Computed values

Calculations on one O atom captured by the Si monovacancy in hexagonal VSi2 (vanadium disilicide) (P6_222) (O next to 1 Si and 2 V) with RPBE on rescaled r2SCAN geometries (remark: not checked against measurements) yield an interstitial O–vacancy binding energy without zero-point correction (positive = attractive) of 1.86 eV and a zero-point-corrected vacancy binding energy E_bind of interstitial O (ZPE from r2SCAN, positive when binding is favorable) of 1.88 eV.

With r2SCAN, we obtain for an In atom (bonded to 5 O; 3.98 Å from the defect) at interstitial H (charge +1; as a hydroxyl; nearest metals In at 2.5 Å, In at 2.7 Å, In at 2.9 Å, In at 3.0 Å and In at 3.1 Å) in amorphous In-Ga mixed oxide with a molar In-to-Ga ratio of 3:1 (remark: not checked against measurements; a learned potential made the glass; without the cell's charged background, about 0.2 eV higher per unit of positive charge; with the core hole its sign may differ) an In 1s XPS binding energy shift (initial-state approximation) referenced to the mean of all In sites in the defect-free film of -0.24 eV and an In 1s binding energy shift without final-state effects, relative to the same atom in the absence of the defect of 0.03 eV.

Calculations on a-Ni48Al12C40 (melt-quenched, atoms at rest) with r2SCAN + Kubo-Greenwood on PBEsol geometries (remark: this method missed its lab check on glasses; some light atoms bonded to each other; not fully relaxed; a learned potential made the glass) yield a residual resistivity of 237 micro-ohm cm.

With r2SCAN, we obtain for a zirconium–fluorine defect pair (Zr_Sc–F_O) in cubic scandium oxide (Ia-3) (in its lowest form at each charge) (remark: the supercell may bias an open shell's anisotropy; not checked against measurements) a minimum eigenvalue of the elastic dipole tensor P(q = -1), electron chemical potential at the VBM (positive for a defect that expands the host) of 9.9 eV, an intermediate principal component of the defect elastic dipole in charge state -1, Fermi energy at the valence-band maximum, positive for a defect that expands the host of 10.9 eV and an elastic dipole tensor, max. principal value (q = -1, EF at VBM, > 0 for expansion) of 12.6 eV.